Compound & Case & Theory & Remark & Reactant-complex free energy at 25 °C, referenced to the free reactants [kJ/mol] & Gibbs free energy of the first transition state (Ga-O bond formation and Ga-As bond cleavage) relative to the separated reactants at 25 °C [kJ/mol] & Gibbs energy of the intermediate relative to the separated reactants (with the bond broken and no new group other than water on the metal, 25 °C) [kJ/mol] & ΔG of TS2 vs. separated reactants (H transfer, 25 °C) [kJ/mol] & ΔG of the product complex vs. separated reactants (25 °C) [kJ/mol] \\
\hline
the aqueous cleavage of the Ga-As bond of Ga(OH)2(H2O)-AsH2 (a cluster model of GaAs) by OH⁻ & 3 further explicit waters, etchant at 1 mol/L, hydrolysis & PBE0-D3(BJ)/SMD//B3LYP-D4 & this method missed its lab check; includes the metal's uptake of water; the metal may hold too few waters & -47.5 & 34.8 & 21.4 & 19.9 & -40.2 \\